Calculated properties

Crystal, Symmetry, Case, Theory, Remark, Result
gaseous SnMe2(OMe), -, name: methoxodimethyltin, ωB97M-V//ωB97X-D3(BJ), not checked against measurements, vertical ionization energy 7.50 eV; adiabatic ionization energy (AIE) 6.52 eV; vertical first electron affinity 1.27 eV; adiabatic electron affinity 1.94 eV; vertical photodetachment energy of the anion 2.47 eV
substitutional S at the Ir site of the Σ5 (310)[001] symmetric tilt grain boundary in CsCl-type IrAl, -, "replacing iridium 1.3 Å from the grain-boundary plane, one solute atom for every 0.85 nm²", r2SCAN meta-GGA, not checked against measurements; the solute relaxes over 1 Å off that site, "solute segregation energy, referenced to a substitutional site in bulk IrAl (negative values favour segregation) -1.98 eV"
the Σ13 (431)[-111] symmetric tilt grain boundary in fluorite NiSi2, -, -, r2SCAN meta-GGA, not checked against measurements, "work of separation, W_sep 1.72 J/m^2"
single Ru adatom on one pseudomorphic layer of Pd grown on W(110), -, -, transition-state theory on PBEsol with r²SCAN+rVV10's prefactor, not checked against measurements; the added element's arrangement is assumed, hopping rate per path in the easiest direction at 25 °C 3500 s⁻¹; hopping rate per path in the easiest direction at 100 °C 210000 s⁻¹; hopping rate per path in the easiest direction at 250 °C 2.2e+07 s⁻¹; hopping rate per path in the easiest direction at 400 °C 2.9e+08 s⁻¹
beta-Si₃N₄, "P6₃/m, no. 176", cadmium replacing silicon (Cd_Si), HSE06 hybrid DFT, -, emission bandwidth at 300 K for electron capture by a center of charge -1 0.69 eV
"O-deficient, Yb-doped monoclinic HfO₂ (P21/c), 6.25% of cation sites holding Yb and 1.56% of O sites empty for charge neutrality", -, "fully relaxed, single Hf₃₀Yb₂O₆₃ SQS", r²SCAN+rVV10, -, "mean static k value at fixed strain 17.0; smallest principal component of the clamped static dielectric tensor 14.2; ε2^S (static, ε1^S ≤ ε2^S ≤ ε3^S, principal values) 17.7; largest principal static εr at constant strain 19.1"
"Hf on the Zr sublattice at the 180° domain boundary on (010) in polar orthorhombic ZrO₂ (Pca2_1, No. 29)", -, "defect of charge 0 at (0, 0, 0) in paraelectric parent coordinates, one per 54 Å² of Pbca-like wall, tetragonal pattern inverted, polar layers unshifted", LDA on r²SCAN+rVV10 geometries, not checked against measurements, "E_bind (defect–wall, positive when attractive) 0.005 eV; magnitude of the energy change of the defect from one domain to the other 0.000 eV"
zinc-blende GeSi, F-43m, "N on Ge's site, ordered model, neutral, 1 unpaired electron, N relaxed off the site, 1e20 defects/cm³", HSE06 (partly with r²SCAN force constants) + T-matrix and Boltzmann transport, "the same calculation in r2SCAN missed its lab check; leaves out scattering by the defect's spin or reorientation; from a small supercell, whose images affect the defect strongly; the real, disordered material conducts heat much less well", κL at 200 K 66.9 W/(m K); κL at 400 K 39.5 W/(m K); κL at 600 K 30.1 W/(m K)